crystal & symmetry & functional & remark & result & measured \\
\hline
BaIrAlO₆ & P3̄1c & HSE06 & doubtful: it includes the strain energy of another functional's geometry & energy relative to the P312 order -1.208 meV/atom & - \\
GeS & Pmma & HSE06+D3(BJ) & doubtful: it includes the strain energy of another functional's geometry & formation energy -0.31 eV per atom & GeS (Pnma): formation enthalpy -17 kcal/mol (298 K) \\
Ti5N4 & R-3m & r²SCAN & - & volume 10.5 Å³ per atom & - \\
Mn₄Co₃Al & Immm & GGA-PBEsol & - & net magnetic moment 0.91 μB per atom & - \\